Formula & Symmetry & Theory & Result \\
\hline
AuBiO$_{2}$ & P$\bar{1}$, No. 2 & r2SCANh & calculated bandgap energy 1.2 eV \\
Zn$_{2}$YCsTe$_{4}$(01$\bar{1}$2) surface & P$\bar{3}$m1, No. 164 & HSE06, as a correction to r2SCAN+rVV10 & ionisation energy calculated with HSE06 4.54 eV; HSE06 electron affinity of the most stable surface 2.95 eV \\
ReTa$_{5}$La$_{3}$Rb$_{3}$O$_{21}$ & P1, No. 1 & r2SCANh & volume per atom 15 Å³/atom \\
Fe$_{2}$Mn$_{4}$V$_{5}$ & R$\bar{3}$m, No. 166 & DFT (r2SCAN) & crystal density 6.83 g/cm3; E$_{hull}$ (compound itself excluded from the hull) 22 meV atom⁻¹; atomization energy per atom 4.33 eV/atom; DOS(E$_{F}$) 0.21 per eV per atom \\